DFT results

Formula	Symmetry	System	Theory	Remark	Result
amorphous indium-zinc oxide (1:2 In:Zn)	-	O atom (bonded to 3 Zn at 1.85 to 1.94 Å), pristine structure from quench run 2	r²SCAN with semicore states	such values missed their lab check; a learned potential made the glass	C_Q (e²qQ/h) of ¹⁷O 4.59 MHz
clean tungsten (110) surface	-	reaction MoOF4 → MoF4* + O* at a full inhibitor layer of bis(dimethylamino)dimethylsilane (bound by SiMe2(NMe2)2 → SiC4H12N* + C2H6N*; 1.3 per nm²), less one molecule per cell,, cell footprint 1.48 nm²	r²SCAN+rVV10	-	net Bader charge of the reacting W atom at the TS 0.36 e; net Bader charge of the reacting Mo atom at the TS 1.59 e; net Bader charge of the reacting O atom at the TS -1.12 e
elementary step NHN* → NH* + N* over the TiN(100) facet terminated by both nitrogen and titanium	-	-	rev-vdW-DF2	this method missed its lab check; a much lower path may exist	activation energy (Ea) relative to the adsorbed reactant state 1.87 eV
a (001) superlattice of rock-salt SrO and BaO	-	2 and 2 cation planes in turn, stress-free, space group P4/nmm, pseudocubic axes a ≤ b	PBEsol on r²SCAN+rVV10 geometries	not checked against measurements	a-axis Born effective charge averaged over the Sr atoms 2.38 e; average Born dynamical charge of Sr along b 2.38 e; mean Born effective charge Z*cc of Sr 2.53 e; a-axis Born effective charge averaged over the Ba atoms 2.87 e; average Born dynamical charge of Ba along b 2.87 e; mean Born effective charge Z*cc of Ba 2.59 e
Al3Sc	-	non-close-packed step running along [11-2] on the (111) surface, L12 structure, unreconstructed, one layer high, from the vicinal (243) surface with terraces 8.6 Å wide, lowest-energy edge termination in PBEsol at midway chemical potentials, whose least coordinated atom is Sc with 6 neighbours, with 0.33 more Sc atoms per period than the crystal and its terraces would have	r²SCAN+rVV10 on rescaled PBEsol geometries	this method missed its lab check	step-edge formation energy per repeat (Δμ at the centre of the window between the elemental limits) 1257 meV; E_step per unit length (μ midway between the pure-element limits) 125.8 meV/Å; aluminum-rich step-edge formation energy per repeat (μ_Al at its pure-element value) 1583 meV; scandium-rich step-edge formation energy per repeat (μ_Sc at its pure-element value) 932 meV
amorphous Si2N2O with NH2, OH and NH surface densities of 1.7, 3.4 and 3.4 nm⁻², respectively	-	etch step (*NH)2(*O)Si(OH) + HF(g) → (*NH)2(*O)SiF + H2O(g) (HF replacing OH, with a neighbouring group of the surface as the proton's relay), reacting Si: initial d(Si-O) = 1.62, 1.66 Å, d(Si-N) = 1.70, 1.73 Å, 1.62 Å bond broken, 1.18 nm² supercell	r²SCAN+rVV10	not checked against measurements; its edge-sharing tetrahedra may be unusually reactive; one patch of a glass that a learned potential made; one site of one small amorphous model; the surface is metastable, as it has a lower form	reaction energy ΔEr (free reactants → free products) -0.28 eV
Ba + Re system (two neutral atoms in free space)	-	collision: head-on, energy: CM frame, electronic state: lowest found	scalar-relativistic ωB97M-V	not checked against measurements; lacks spin-orbit coupling, which matters here	distance of closest approach at 1 eV 2.113 angstrom; distance of closest approach at 3 eV 1.969 angstrom; distance of closest approach at 10 eV 1.758 angstrom; distance of closest approach at 30 eV 1.532 angstrom; distance of closest approach at 100 eV 1.264 angstrom
short-circuited TiN(111)/Al0.67Sc0.33N(0001)/TiN(111) capacitor with a wurtzite film and Ti-terminated electrodes	-	8 cation planes thick, ordered alloy with zigzag chains of the rarer cation, rock-salt TiN strained to fit the film, single domain, with 1/3 N added for each outermost cation at its top interface, polarized away from the top interface	r²SCAN+rVV10	not checked against measurements; the electrode is strained by up to 5.6%; an interface reacted	through-thickness strain in the middle of the film relative to bulk strained to the same in-plane lattice 1.3 %
m-ZrO2(-111) hydroxylated with 4.5 bridging OH nm⁻²	-	reaction Hf(NO3)4 → Hf(NO3)3* + NO3*, cell footprint 1.33 nm²	r²SCAN+rVV10	-	dTS(Hf–O) of the bond formed in the reaction 2.02 angstrom; dTS(O–Zr) of the bond formed in the reaction 3.22 angstrom; Hf-O interatomic distance at the TS geometry (shorter of two bonds broken in the reaction) 4.65 angstrom; longer of the two scissile Hf–O bond lengths in the TS geometry 6.50 angstrom; lower bound on the imaginary frequency along the reaction coordinate at the transition state 73 cm-1; zero-point correction to the TS energy referenced to the separated reactants 0.01 eV
interstitially dissolved carbon at the asymmetric 70° boundary between (10 -6 -4 1) and (8 -6 -2 -9) facing planes in hcp ruthenium	-	MLIP stability rank 29/94 (rank 1 most stable), solute coverage 0.99 atoms/nm²	RPBE	not checked against measurements	segregation energy vs. lowest-energy bulk site in Ru (E_seg < 0: bound) -0.82 eV
Ga0.75Sc0.25N (wurtzite), La content 12.5% of cation sites	-	fully relaxed Ga30Sc12La6N48 supercell, one special quasi-random structure	r²SCAN+rVV10	not checked against measurements	low-frequency dielectric constant for E ⊥ c, clamped cell 12.85; εzz (static, z ∥ c) at constant strain 16.46
yttrium-doped o-HfO2 (Pbcn), dopant content 6.25% of cation sites, compensating oxygen-vacancy content 1.56% of oxygen sites	-	fully relaxed Hf30Y2O63 supercell, one special quasi-random structure	HSE06 on r²SCAN+rVV10 geometries	not checked against measurements	energy relative to the polar orthorhombic Pca2_1 phase 29.9 meV per formula unit
amorphous Si3N4 with 4.3 NH2 and 4.3 NH per nm²	-	reaction [C5HF6O2]* + Mo(CO)6 → [C5HF6O2]Mo(CO)5* + CO at a full inhibitor layer of hexafluoroacetylacetone (enol) (bound by Hhfac + NH2* → C5HO2F6* + NH3; 1.7 per nm²), less one molecule per cell,, 1.16 nm² cell, gas at 10 Pa	transition-state theory on optB88-vdW//r²SCAN+rVV10	not checked against measurements; its edge-sharing tetrahedra may be unusually reactive; one patch of a glass that a learned potential made; the slab has a lower form; with estimated vibrations	log10 of the site-normalized net reaction rate in s⁻¹ at 150 °C, with competing channels neglected -7.5; log10 of the site-normalized net reaction rate in s⁻¹ at 250 °C, with competing channels neglected -6.0; log10 of the site-normalized net reaction rate in s⁻¹ at 350 °C, with competing channels neglected -4.9
formation of Mo(SiH3)2Cl4 from MoCl4 and Si2H6 by gas-phase oxidative addition	-	-	CCSD(T)//ωB97X-D3(BJ)	the same calculation in ωB97M-V missed its lab check on transition metals' reaction enthalpies	enthalpy of reaction at 298 K 91.7 kJ mol⁻¹
amorphous HfF4	-	reaction Hf(hfac)4* → Hf vacancy + Hf(hfac)4(g) at a top Hf atom (originally bonded to 6 F), 1.39 nm² cell	HSE06-D3(BJ)//r²SCAN+rVV10	not checked against measurements; a state may be metastable; crowded by its periodic images; one site of one small amorphous model	ΔE_des of the etch product 1.31 eV
rutile TiO2	-	point defect V_O, q = +2	r2SCAN meta-GGA	-	O Bader charge averaged over 3 atoms located 4.0 Å from the center of the defect -1.12 e
CaF2	Fm-3m	point defect Na_Ca, minimum-energy configuration at every charge state	DD-r²SCAN	the supercell may bias an open shell's anisotropy; not checked against measurements	lowest principal elastic dipole moment at charge +1 and EF = Ev (positive sign: defect expands the lattice) 1.2 eV; intermediate principal value of the elastic dipole tensor (positive = expansive) for charge state +1, Fermi level at the VBM 1.4 eV; maximum principal elastic dipole, charge +1, EF − E_VBM = 0 (positive for expansion) 5.9 eV
InGaZnO4	P2/m	Hf_In–V_Ga center, Ga and Zn ordered in rows, charge -1, spin 1/2, on the In site with 6 O at a mean 2.19 Å, about C1 symmetry, nucleus: Zn with 4 O at 1.95 to 2.00 Å, 1.96 Å from the atom with the most spin, the lower in isotropic coupling's size of 2 such	PBEsol on HSE06 geometries	-	⁶⁷Zn quadrupolar coupling constant CQ 9.91 MHz; atomic spin population (Voronoi partitioning) 0.020 electrons
Ta(NMe2)5 adsorbed on bare Mo(110)	-	adsorbed as the whole molecule, 0.89 per square nanometre	r²SCAN+rVV10	partly dissociated, with a bond stretched by over 18%; at best metastable, as a reacted form is lower in r2SCAN+rVV10	shortest adsorbate–surface Ta–Mo distance 2.87 angstrom; shortest adsorbate–surface C–Mo distance 2.61 angstrom; shortest adsorbate–surface N–Mo distance 2.19 angstrom; shortest adsorbate–surface H–Mo distance 2.05 angstrom; largest Δd(Ta-N) on adsorption 0.484 angstrom; largest Δd(C-H) on adsorption 0.039 angstrom
diffusion of the Si self-interstitial in bulk C54 TiSi2	-	-	RPBE+D4	the same calculation in r2SCAN missed its lab check	migration activation energy 0.13 eV
gas-phase dissociation SiCpMe⁻ (rearranged) → SiCp⁻ (rearranged) + CH3	-	-	ωB97M-V//ωB97X-D3(BJ)	not checked against measurements; a ground state's spin is unsure	D(0 K) 2.53 eV
amorphous In-Ga-Zn oxide (In:Ga:Zn = 2:3:1)	-	O atom (bonded to 2 In and 1 Ga; 2.95 Å from the defect) at an O vacancy (charge 0; the missing O was bonded to 1 In, 1 Ga and 1 Zn; nearest metals Ga at 1.4 Å, Zn at 2.0 Å, In at 2.0 Å, In at 3.3 Å and Zn at 3.4 Å)	r2SCAN meta-GGA	not checked against measurements; a learned potential made the glass; with the core hole its sign may differ	initial-state ΔBE(O 1s) vs. the O mean in the defect-free film -0.16 eV; initial-state O 1s core-level binding energy shift relative to the same atom in the defect-free structure 0.26 eV
GaN(0001), with NH2 on three in four of the top Ga atoms and NH3 on the rest	-	band of the antisymmetric deformation of NH3 bonded to Ga (mixed with the scissor of NH2 bonded to Ga; 6 modes per cell), 1.0 nm² cell	DFT (PBEsol)	not checked against measurements; the slab has an unscreened polarization field; rough, from few k-points	integrated IR absorption intensity per cell, summed over both in-plane polarisations 11 km/mol
diamond cubic Si	Fd-3m	Se_Si–O_i center, charge +2, Cs symmetry, atom: the defect's O, with 2 Si as neighbours	r2SCAN meta-GGA	-	angle between two O–Si bonds at the central oxygen atom 155 deg
MoH* + H* → Mo* + H2* step on the Si-terminated (112) facet of tetragonal MoSi2	-	-	r²SCAN+rVV10//rev-vdW-DF2	this method puts whole depositions too far uphill	ΔE_rxn (species adsorbed separately) 1.12 eV
the gas-phase dissociation n-C5H12⁺ → nPr⁺ (rearranged) + C2H5	-	parent molecule: pentane	ωB97M-V//ωB97X-D3(BJ)	not checked against measurements	D(0 K) 0.79 eV
ferroelectric orthorhombic HfO2	-	point defect F_O, O site surrounded by 3 Hf atoms averaging 2.10 Å away, m_tot(q = 0) = 1 μB, m_tot(q = -1) = 0 μB, q = 0 not in its ground-state configuration	DD-r²SCAN	one charge is never the lowest (negative U); such values missed their lab check	vertical absorption energy for exciting an electron from the defect at charge -1 to the conduction band 2.43 eV; vertical transition energy for radiative hole capture, initial charge state -1 4.44 eV
Mo adatom on single-layer 1T-HfS2	-	-	r²SCAN+rVV10	-	nearest-neighbour distance to S at the preferred adsorption site 2.32 angstrom; elevation above the unadsorbed surface's outermost atom at the energetically lowest site 0.75 angstrom; Bader charge at the most stable site 0.68 e; absolute Hirshfeld spin moment of the adatom at its most stable site 0.00 Bohr magnetons
F⁻ attack on a Ge(OH)F2-OGe(OH)3 cluster representing GeO2 with Ge–O bond rupture in aqueous medium	-	3 extra explicit H2O, [etchant] = 1 M, associative pathway	PBE0-D3(BJ)/SMD//B3LYP-D4	this method missed its lab check; the change with temperature is unreliable	decadic logarithm of the Eyring–Polanyi rate per bond in s⁻¹ at 80 °C with etchant at 1 mol dm⁻³ 8.9
Co adatom layer on Co/Si-terminated CoSi(100)	-	1.17 nm² of surface per periodic cell	optB88-vdW//rev-vdW-DF2	not checked against measurements; the surface itself rearranges; lies above a mixture of thinner and denser layers in rev-vdW-DF2	average formation energy per adsorbate at a coverage of 5.1 nm⁻², relative to bulk Co 0.72 eV; average formation energy per adsorbate at a coverage of 7.7 nm⁻², relative to bulk Co 0.65 eV; average formation energy per adsorbate at a coverage of 10.2 nm⁻², relative to bulk Co 0.58 eV
displacement of one H2O from aqueous [Ru(H2O)6]³⁺ by I⁻ to form [RuI(H2O)5]²⁺	-	-	PBE0-D3(BJ)/SMD//B3LYP-D4 with no outer waters	the same calculation in ωB97M-V/SMD missed its lab check; the method's mean absolute error on like measurements is 8.8 log units	log10 K_assoc at T = 25 °C 11.3
HfSiO4	I41/amd	Bi on Hf's site	r²SCAN with HSE06 band edges + a polaron self-interaction correction	spin-orbit coupling matters here, and is left out; may be too deep; a charge may not be stable; the host's gap may be too narrow; this method missed its lab check	(0/-) charge transition level above the VBM 2.13 eV; (0/-) charge transition level below the CBM 5.11 eV